When tetragonal P42/nmc ZrO2 with Cr substituting 6.25% of the cation sites and charge-compensating vacancies on 1.56% of the O sites (σ = 0, single SQS configuration, Zr30Cr2O63) is calculated with r²SCAN+rVV10, the unit-cell volume per cation site is 33.50 Å3 and the M_tot per cell (spin only, FM start) is 6 μ_B.

When wurtzite ZnO with Be on 41.7% of the cation sites (stress-free, one quasi-random Zn28Be20O48 cell, uniform polarization reversal through the layered hexagonal structure) is calculated with r²SCAN+rVV10, the transition-state cell volume normalised by the number of cation sites is 19.62 Å3, the axial ratio c/a at the transition state is 1.558 and the calculated energy gap (at the transition state) is 2.6 eV.

When wurtzite AlN alloyed with In at 16.7% of cation sites, with In filling contiguous (0001) planes in turn (zero stress, Al40In8N48 supercell, homogeneous polarization switching via the layered hexagonal phase) is calculated with r²SCAN+rVV10, the transition-state cell volume normalised by the number of cation sites is 21.29 Å3, the axial ratio c/a at the transition state is 1.281 and the calculated energy gap (at the transition state) is 2.9 eV.

When Al,Ti-codoped polar orthorhombic (Pca2_1) HfO2 with Al on 12.5% and Ti on 6.25% of the cation sites and compensating vacancies on 3.12% of the O sites (0 GPa, one Hf26Al4Ti2O62 quasirandom supercell, spatially uniform +P to −P switching, cross-plane oxygen motion through Pbcm) is calculated with r²SCAN+rVV10 (remark: the polar phase is strongly distorted), the transition-state cell volume normalised by the number of cation sites is 31.59 Å3 and the calculated energy gap (at the transition state) is 3.2 eV.